Crystal; Space group; System; Theory; Remark; Top optical phonon [cm-1]
tetragonal ordered MgSe0.25Te0.75; I-42m, tetragonal; under biaxial strain of +1.6% in the (001) plane, other dimensions fixed; DFT (PBEsol); without LO-TO splitting; 278
tetragonal Mg3Si2; P4/mbm, tetragonal; -; DFT (PBEsol); without LO-TO splitting; 418
rhombohedral InAl4P3Bi2; R3m, rhombohedral; -; PET-OMAD-S (machine-learned potential); without LO-TO splitting; 408
La6LuScO2; Fm-3m; -1% biaxial strain in the (001) plane; r2SCAN meta-GGA; without LO-TO splitting; 325
PdRu7Si4; I-42m; on the lattice of PdPt7Si4; DFT (PBEsol); without LO-TO splitting; 363
monoclinic Al2Ga3InSb6; Cm, monoclinic; -; r2SCAN meta-GGA; without LO-TO splitting; 318
monoclinic ordered Mg0.25Cd0.25Hg0.5S; Cm, monoclinic; -; DFT (PBEsol); without LO-TO splitting; 333
orthorhombic ordered Cd0.5Hg0.25Mg0.25S; Pmm2, orthorhombic; -; HSE06 hybrid DFT; without LO-TO splitting; 339
orthorhombic Al2Ga2B3P7; Imm2, orthorhombic; -; r2SCAN meta-GGA; without LO-TO splitting; 680
cubic CuRuAl2; Fm-3m, cubic; in the unit cell of Ti2RuCu; PET-OMat-S (machine-learned potential); without LO-TO splitting; 261
orthorhombic GePb3C3Sn; Pmm2, orthorhombic; -; r²SCAN+rVV10; without LO-TO splitting; 519
rhombohedral Ba3SiS4O; R3m, rhombohedral; in the unit cell of Ba3GeS4O; r2SCAN meta-GGA; without LO-TO splitting; 882